Calculated properties

## gas-phase ligand-exchange reaction B(CH₃)₃ + SiCl(CH₃)₃ → BCl(CH₃)₂ + Si(CH₃)₄
transition-state theory with Eckart tunneling on r2SCAN-D4//ωB97X-D3(BJ) results
remark: not checked against measurements
log10 k at 100 °C (high-pressure limit, k in cm³ molecule⁻¹ s⁻¹): -41.4
log10 k at 200 °C (high-pressure limit, k in cm³ molecule⁻¹ s⁻¹): -36.0
log10 k at 300 °C (high-pressure limit, k in cm³ molecule⁻¹ s⁻¹): -32.4
log10 k at 400 °C (high-pressure limit, k in cm³ molecule⁻¹ s⁻¹): -29.8

## reaction of RuHF₄ with H₂ to form RuH₂F₃ and HF in the gas phase
transition-state theory with Eckart tunneling on PW6B95-D3(BJ)//ωB97X-D3(BJ) results
remark: the same calculation in ωB97M-V missed its lab check on rates; a lower saddle may exist; one step's saddle wasn't found in DFT; needs a change of spin, so may be far slower
common logarithm of the quartet-path rate coefficient (cm³ molec⁻¹ s⁻¹) in the high-pressure limit (HPL) at 100 °C: -28.7
common logarithm of the quartet-path rate coefficient (cm³ molec⁻¹ s⁻¹) in the high-pressure limit (HPL) at 200 °C: -25.5
common logarithm of the quartet-path rate coefficient (cm³ molec⁻¹ s⁻¹) in the high-pressure limit (HPL) at 300 °C: -23.2
common logarithm of the quartet-path rate coefficient (cm³ molec⁻¹ s⁻¹) in the high-pressure limit (HPL) at 400 °C: -21.5